hydroxylated (1̄11) face of monoclinic-phase ZrO₂ bearing 4.5 bridging OH groups per square nanometer, O atom (in CHO2; bonded to C, and to Zr of the surface; one of 2 alike) of reacted HCOOH (split into CHO2 (on Zr) and H (on O)), coverage 0.75 per nm² by HSE06 ΔSCF on r²SCAN+rVV10 geometries (remark: not checked against measurements; other products may be lower) -> core-level O 1s binding-energy shift (relative to O bonded to C in gaseous HCOOH) -1.75 eV
reaction Ti(N(CH3)2)2(NH3)* → Ti(N(CH3)2)2* + NH3* on N/Ti-terminated TiN(100) by optB88-vdW//rev-vdW-DF2 (remark: this method puts whole depositions too far uphill) -> reaction energy (each species adsorbed separately) 0.02 eV
I⁻ + LaI(OH) dissociation channel of isolated LaI₂(OH)⁻ by ωB97M-V//ωB97X-D3(BJ) (remark: not checked against measurements) -> dissociation energy at 0 K 2.23 eV
pyridine adsorbed on bare Ge(100), with buckled dimers (p(2×2)), coverage 0.78 per nm², intact by RPBE-D3//r²SCAN+rVV10 (remark: the same calculation in r2SCAN+rVV10 missed its lab check) -> adsorption energy (negative if bound) -1.13 eV
o-Hf₀.₂₅Zr₀.₇₅O₂ (Pca2₁, polar) with 4.69% of O sites vacant and uncompensated, stress-free, one quasi-random Zr24Hf8O61 cell by DFT-PBEsol (remark: not checked against measurements) -> theoretical band gap (counting any defect levels) 1.24 eV
bare Cu(111), surface Cu atom (bonded to 9 Cu, and to S of the adsorbate; 0.1 Å above the adsorbate-free surface's top heavy atom; one of 3 alike) beside intact adsorbed SH, coverage 1.14 per nm² by r²SCAN ΔSCF on r²SCAN+rVV10 geometries -> core-level Cu 2p3/2 binding energy (from the Fermi level, calibrated to one measured line) 932.74 eV, core-level Cu 2p3/2 binding-energy shift (relative to the substrate's own line) -0.06 eV, initial-state part of the Cu 2p3/2 shift (relative to the substrate's own line) -0.03 eV, final-state (screening) part of the Cu 2p3/2 shift (relative to the substrate's own line) -0.03 eV
HfZrO4 (Pc), interstitial H next to interstitial O, polar orthorhombic phase, Hf and Zr in alternate (001) planes, charge -3, C1 symmetry, local vibrational mode: the 3rd highest of 4 by RPBE at r²SCAN's lattice -> harmonic wavenumber (96-site cell, one k-point) 985 cm-1
gaseous VO(OiPr)⁺, doublet, cation of: isopropoxooxovanadium by ωB97X-D3(BJ) -> Hirshfeld charge on the V atom 1.07 e, Hirshfeld charge on the lone O on the central V -0.21 e, Hirshfeld charge on the isopropoxo ligand 0.14 e, Hirshfeld spin population on the V atom 1.06, Hirshfeld spin population on the lone O on the central V -0.07, Hirshfeld spin population on the isopropoxo ligand 0.01